Simulation summary

B1 lead(II) telluride, substitutional arsenic impurity at the tellurium site, 1-in-16 replacement by PBE (remark: doubtful: the moment doesn't fit the electron count, so bands are partly filled on this k-mesh) -> computed max. energy gap near E_F 0.679 eV, computed HOMO-LUMO gap 0.000 eV [experiment: undoped PbTe (rock-salt, Fm-3m): band gap 0.3 eV]
TaVO5 (tantalum vanadium oxide) (Pmn2_1), (100) facet, 5.6 Å thin film by PBE -> surface energy γ 0.48 J/m2
Zn2SSe(11-20) surface (P3m1), 5.9 Å thin film by HSE06+D3(BJ)-ATM -> E_vac − E_CBM 3.24 eV
Ru-Al compound RuAl2, thin (10-10)-oriented layer, parent-cubic {211} orientation, thickness of about 15 Å, with replacement of the outermost aluminum by germanium by PBEsol -> electron work function 4.61 eV
CdPd7Si4 (Cm), far pair by rVV10 (remark: doubtful: the cells may differ in a second way, such as a distortion that only some of them made, so their differences needn't come from the stated change) -> DOS within ~0.4 eV of E_F 0.318 states/eV per atom
TiVO4 (titanium vanadium oxide) (P-42_1m), (100) facet, 9.1 Å thin film by r2SCAN+rVV10 -> ionization energy 5.79 eV
Ga2TeSe (P-3m1), 2D sheet, N = 2 layers by optB86b-vdW -> conduction-band effective mass 0.13 m₀
NaAgF2 (sodium silver fluoride) (P4/mmm) by PET-MAD-S 1.6 (machine-learned potential) -> volume 14.0 Å³ per atom
Ga2AlIn3P2As4 (C222) by r2SCAN -> conduction-band effective mass 0.06 m₀
PtNiSi2 (platinum nickel silicide) (P4mm), (110) facet, 4.6 Å thin film by LDA -> electron work function 5.20 eV
Pb6S5Se (P-3m1), (10-10) surface, 3.7 Å film by LAK -> computed minimum direct band gap 1.361 eV
HfZrS2Te2 (P3m1), neutral Hf vacancy, 24-atom cell by PBE+D3(BJ) -> mean outward NN displacement Δr around the defect -0.062 angstrom, maximum host-atom displacement Δr_max 0.364 angstrom
anti-rutile dititanium nitride(001) surface, 9.1 Å thin film by PBE -> surface energy γ 2.68 J/m2
BiScSb2Se6, substitutional manganese impurity at the scandium site in a sheet, 1-in-4 replacement by PBEsol -> total spin moment per cell 4 μB, maximum local spin moment 3.516 μB
Ni-Cu compound Ni3Cu2 (I4/mmm), (110) facet, 7.0 Å thin film by PBEsol -> net magnetization 0.29 μB/atom
In2GaPAs2 (I-4m2) by PET-OMat-S (machine-learned potential) -> volume 26.6 Å³ per atom
magnesium tin nitride(11-20) surface (R3m), 3.4 Å thin film by r2SCAN+D3(BJ) -> ionization energy 5.56 eV
Rb2SnF6 (P-3m1), (10-10) surface, 10.7 Å film by PBE -> average nearest-neighbor distance 2.199 angstrom, film thickness t from the outermost nuclear positions 8.687 angstrom, minimum nearest-neighbour distance 1.981 angstrom
Ru3Sb (Pm-3m) by PBEsol -> E_form 0.29 eV per atom
Ga4SbAs3 (P3m1), neutral vacant antimony site, supercell of 32 atoms by LDA -> computed HOMO-LUMO gap 0.000 eV
thortveitite-type indium disilicate(110) surface, 15.7 Å thin film by PBE -> surface energy γ 0.77 J/m2
MoSiC2 (P3m1) by PBE -> average v_F 3.657 10⁵ m/s
Fe-Pd compound Fe3Pd (Cmmm) by PBE -> a-axis length 3.023 angstrom, lattice parameter b 4.196 angstrom, unit-cell edge length c 8.150 angstrom, theoretical density 8.800 g/cm3, average nearest-neighbor distance 2.487 angstrom, minimum nearest-neighbour distance 2.455 angstrom
Zr2Ti3N5 (zirconium titanium nitride) (R-3m), substitutional tin impurity at the titanium site (site 1 of 2), 1-in-12 replacement by PBEsol -> substitution energy 6.50 eV
Ag5PS4Cl2 (Amm2), Sb substituting for S (4-fold site), 1 in 12 by PBE (remark: doubtful) -> total spin moment per cell 0.333 μB, maximum local spin moment 0.131 μB
monoclinic hafnium dioxide(010) surface, 10.3 Å thin film by vdW-DF-cx -> E_vac − E_CBM 2.13 eV [experiment: HfO2 (phase not stated): electron affinity 2.5 eV]
In2Ga3P5 (indium gallium phosphide) (R3m) by LDA (remark: doubtful: it includes the strain energy of another functional's geometry) -> E_form -0.28 eV per atom
Mg-Ag compound MgAg3 (Cmmm), substitutional indium impurity at the magnesium site, 1-in-8 replacement by PBE -> DOS within ~0.4 eV of E_F 0.282 states/eV per atom
wurtzite SiGe (P63mc), (10-10) surface, 13.5 Å film, hydrogen-capped by HSE06@PBE -> computed minimum direct band gap 1.327 eV
Li2VO2 (C2/m) by PBEsol -> maximum local spin moment 2.271 μB
AlBN2(010) surface (Cm), 8.2 Å thin film by PET-OMat-S (machine-learned potential) -> surface energy γ 1.40 J/m2
Mn-Ir compound Mn3Ir (P6_3/mmc), (0001) facet, 8.0 Å thin film by LDA (remark: doubtful: it includes the strain energy of another functional's geometry) -> surface energy γ 3.54 J/m2